Computed values

| formula | system | functional | remark | core-level Zr 3d5/2 binding energy (from the vacuum level of the adsorbate-free surface, calibrated to one measured line) [eV] |
|---|---|---|---|---|
| hydroxylated monoclinic ZrO2 (-111) facet with 4.5 μ-OH groups per nm² | surface Zr atom (bonded to 6 O, and to N of the adsorbate; 1.5 Å below the adsorbate-free surface's top heavy atom) beside intact adsorbed SiH2(NEt2)2, adsorption density 0.75 nm⁻² | PBEsol ΔSCF on r2SCAN+rVV10 geometries | its lab check passed, but had no case like this; its calibration, in a metal, may not carry over; a bond of the surface opens; less sure for a transition metal in a compound | 185.60 |
| OH-terminated α-cristobalite SiO2(101) bearing 4.9 single Si–OH groups per square nanometer | Zr atom (in C6H18N3Zr; bonded to 3 N, and to 2 O of the surface) of the adsorbed product of the step O-Zr(NEtMe)3* + NH3 → O-Zr(NH2)(NEtMe)2* + HNEtMe (earlier: Zr(NEtMe)4 binds at O-H and loses NEtMe as HNEtMe), adsorption density 0.61 nm⁻² | r2SCAN ΔSCF on r2SCAN+rVV10 geometries | its lab check passed, but had no case like this; its calibration, in a metal, may not carry over; the product may have lower forms; less sure for a transition metal in a compound | 186.20 |